Task: estimate the r2SCAN result for CaCo$_4$In$_6$(001) in I$\bar{4}$2m (9.5-Å-thick slab).
Answer: density of states within about 0.2 eV of the Fermi level 0.565 states/eV per atom and largest spin moment on one atom 1.722 μB

Task: estimate the SG4 result for CaSn$_2$Bi$_2$(001) in Cmcm (4.6-Å-thick slab).
Answer: density of states within about 0.2 eV of the Fermi level 0.446 states/eV per atom

Task: estimate the optB88-vdW result for BaAu in Pnma.
Answer: density of states within about 0.2 eV of the Fermi level 0.613 states/eV per atom

Q: What does HSEsol+SOC give for a (100) thin film of W$_5$Mo$_4$ (about 9 Å thick, with tantalum in place of the outermost tungsten) (remark: doubtful)?
A: The density of states within about 0.2 eV of the Fermi level is 0.563 states/eV per atom.

Task: estimate the HSEsol result for IrRhZnSn(110) in F$\bar{4}$3m (6.6-Å-thick slab).
Answer: density of states within about 0.2 eV of the Fermi level 0.408 states/eV per atom

Task: estimate the MGGAC result for BaPdNiGa in R3m.
Answer: density of states within about 0.2 eV of the Fermi level 0.508 states/eV per atom and mean Fermi velocity 4.428 10⁵ m/s

Task: estimate the BEEF-vdW result for VCo$_2$NiSi$_5$(11$\bar{2}$0) in P3m1 (3.8-Å-thick slab).
Answer: density of states within about 0.2 eV of the Fermi level 0.674 states/eV per atom

Task: estimate the r²SCAN+SOC result for La$_3$Cu$_2$Zn$_7$(100) in C2/m (4.4-Å-thick slab).
Answer: density of states within about 0.2 eV of the Fermi level 0.934 states/eV per atom